Calculated properties

HSE06 hybrid DFT gives a neutral Mo self-interstitial in AlMoSr4O8 [Cmmm] (28-atom cell) a N(E) within ~0.4 eV of EF of 0.003 states/eV per atom and a total magnetic moment per cell of 8 μB.
GGA-PBEsol gives a (110) film of W2IrRh (about 8 Å thick) a lattice parameter a of 3.872 Å, a b of 7.785 Å, an average nearest-neighbor distance ⟨dNN⟩ of 2.637 Å and a thickness excluding van der Waals radii of 5.683 Å.
r2SCAN meta-GGA gives a neutral Ag vacancy in CaAg2 [Imma] (24-atom cell) a mean radial displacement of the defect's first coordination shell (positive outward) of -0.168 Å and a maximum host-atom displacement Δr_max of 1.384 Å.
HSE06+D3 predicts that TeO2 [Pmc21] has a strong-absorption edge at α = 10 × 10⁴ cm⁻¹ of 4.985 eV, a reflectance (589 nm) of 12.13 %, a n at 589 nm of 2.069, a k (589 nm) of 0.000, a n at 193 nm of 2.554 and a k (193 nm) of 1.113. When TeO2 (phase not stated) is measured, the refractive index is 2.26 (at 633 nm, circularly polarised light).
GGA-PBEsol predicts that Zn4FeSc5 [P4/mmm] has a N(E) within ~0.2 eV of EF of 0.848 states/eV per atom, an arithmetic mean of the Voigt and Reuss shear moduli of 46.10 GPa, a VRH Young's modulus of 118.3 GPa, an elastic tensor component C11 of 139.2 GPa, an elastic tensor component C12 of 64.53 GPa and an elastic tensor component C13 of 73.62 GPa.
DFT-LDA predicts that a B substitutional on Si in CdSiN2 [I-42d] (1 in 8) (remark: doubtful: it includes the strain energy of another functional's geometry) has a substitution energy E_sub of 3.32 eV.
PET-OMat-S (machine-learned potential) predicts that ordered ZrIn0.5Al0.5(110) surface [Pmmm] (5.0 Å film) has an E_surf of 1.28 J m-2.
r2SCAN meta-GGA predicts that a Sn substitutional on Ge (site 2 of 2) in PtMo12Ge3 [Pmmm] (1 in 6) has a lattice parameter a of 4.964 Å, a b of 4.973 Å, a length of lattice vector c of 9.940 Å, a mean distance between the dopant and its 12 nearest neighbours of 2.822 Å and a ΔV/V (per-atom volumes) of 1.210 %.